{"compound": "U2Mn3Si5", "space_group": "P4/mnc", "method": "r2SCAN meta-GGA", "states at the Fermi level [per eV per atom]": 0.74}
{"compound": "PtTe2Se2", "space_group": "C2/m", "method": "r²SCAN+rVV10", "states at the Fermi level [per eV per atom]": 0.22}
{"compound": "BaYZn2Ge2", "space_group": "P-3m1", "method": "r2SCAN meta-GGA", "states at the Fermi level [per eV per atom]": 0.61}
{"compound": "ZnAuCu6", "space_group": "#187", "method": "r2SCAN meta-GGA", "states at the Fermi level [per eV per atom]": 0.29}
{"compound": "PtSrGeSi2", "space_group": "#107", "method": "r2SCAN meta-GGA", "states at the Fermi level [per eV per atom]": 0.29}
{"compound": "RhTa", "space_group": "#123", "method": "r2SCAN meta-GGA", "states at the Fermi level [per eV per atom]": 0.71}
{"compound": "In4Cu2Sr", "space_group": "#62", "method": "r2SCAN meta-GGA", "states at the Fermi level [per eV per atom]": 0.31}
{"compound": "Sc4IrPd2Sn", "space_group": "R-3m", "method": "r2SCAN meta-GGA", "states at the Fermi level [per eV per atom]": 0.52}